DFT results

Compound, Space group, Case, Method, Remark, Result
AsNa3, P6_3/mmc, interstitial Na, r2SCAN with HSE06 band edges, -, transition level above valence band (+1/0) 0.73 eV; transition level below conduction band (+1/0) 0.01 eV
Ba(NO3)Cl, Pnma, "Cl on O's site, site 8d at 0.07 0.55 0.35", DD-RSH-CAM, further charges may be stable, transition level above valence band (+1/0) 2.74 eV; transition level below conduction band (+1/0) 4.33 eV; transition level above valence band (0/-1) 3.37 eV; transition level below conduction band (0/-1) 3.70 eV